Computed values

amorphous InGaZnO4 of low density (5.53 g/cm³), O atom (bonded to 1 Ga and 2 Zn; 1.88 Å from the defect) at an O vacancy holding two H (charge +2; as one H on metal and a hydroxyl; the missing O was bonded to 4 In; nearest metals In at 2.3 Å, In at 2.3 Å, In at 2.3 Å, In at 2.6 Å and Ga at 3.6 Å) by r²SCAN (remark: such values missed their lab check; a learned potential made the glass; the sign means little, as η is near 1) -> quadrupole coupling C_Q of ¹⁷O -2.97 MHz, field-gradient asymmetry η 0.94